| Formula | System | Functional | Combined contribution of all fluorine atoms to the net spin magnetisation [electrons] | Combined contribution of all hafnium atoms to the net spin magnetisation [electrons] | Combined contribution of all oxygen atoms to the net spin magnetisation [electrons] |
|---|---|---|---|---|---|
| monoclinic hafnium oxide | F$_\text{O}$-V$_\text{O}$ complex, charge state -2, total spin 1/2, O sites with CN = 4 (avg. O–Hf 2.20 Å) and CN = 3 (avg. 2.08 Å), point group ≈ C1 | PBEsol on HSE06 geometries | 0.00 | 0.67 | 0.33 |